Calculated properties

hybrid DFT (HSE06) predicts that perovskite CeFeO$_3$ has a calculated band-gap energy of 2.2 eV.

r²SCAN+rVV10 predicts that Rb$_3$ScBr$_6$ (No. 225) has a net spin moment of 0.0 μB/atom.

PBE+U predicts that ZnCo$_4$O$_5$ (No. 82) has a D$_{calc}$ of 5.16 g/cm^3.

r²SCAN+rVV10 gives Cs$_2$NiO$_2$ (No. 139) a net spin moment of 0.0 μB/atom.